Calculated properties

C<sub>2</sub>InV [#160] by GGA-PBEsol => density 5.782 g/cm³, mean distance to the nearest neighbour 1.943 Å, lattice constant a 3.404 Å, lattice constant c 16.30 Å, mean distance from the In site to its 4 nearest neighbours 2.194 Å
Al<sub>3</sub>BiLa<sub>2</sub>O<sub>9</sub> [#65] by GGA-PBE => density 7.170 g/cm³, mean distance to the nearest neighbour 2.056 Å, lattice constant a 5.375 Å, lattice constant b 16.12 Å, lattice constant c 3.805 Å, mean distance from the Bi site to its 12 nearest neighbours 2.691 Å
AsCuO [#62] by r²SCAN => density 5.786 g/cm³, mean distance to the nearest neighbour 1.879 Å, lattice constant a 10.25 Å, lattice constant b 3.522 Å, lattice constant c 4.912 Å, mean distance from the O site to its 4 nearest neighbours 2.036 Å
AlSiW<sub>6</sub> [#200] by GGA-PBE => density 15.63 g/cm³, mean distance to the nearest neighbour 2.553 Å, lattice constant a 4.974 Å, mean distance from the W site to its 14 nearest neighbours 2.890 Å
Pb6SSe4Te [P-6m2] by GGA-PBE => density 6.371 g/cm³, mean distance to the nearest neighbour 3.025 Å, lattice constant a 5.279 Å, lattice constant c 18.57 Å, mean distance from the Pb site to its 4 nearest neighbours 3.045 Å
AlMgSi [#129] by GGA-PBEsol => density 2.464 g/cm³, mean distance to the nearest neighbour 2.632 Å, lattice constant a 3.965 Å, lattice constant c 6.805 Å, mean distance from the Mg site to its 13 nearest neighbours 3.119 Å
AlBr<sub>2</sub>P<sub>2</sub>Sb [#10] by GGA-PBEsol => density 4.396 g/cm³, mean distance to the nearest neighbour 2.464 Å, lattice constant a 4.696 Å, lattice constant b 3.883 Å, lattice constant c 7.770 Å, β of the conventional cell 98.93 °
Al<sub>4</sub>As<sub>4</sub>Ga<sub>2</sub>NP [#21] by GGA-PBE => density 4.032 g/cm³, mean distance to the nearest neighbour 2.260 Å, lattice constant a 5.483 Å, lattice constant b 16.21 Å, lattice constant c 5.486 Å, mean distance from the Al site to its first shell of neighbours 2.011 Å